Simulation summary

According to r2SCAN, V on Al's site in α-Al2O3 (space group R-3c) (neutral, 2 unpaired electrons) has a displacement of V from the lattice site of 0.02 Å.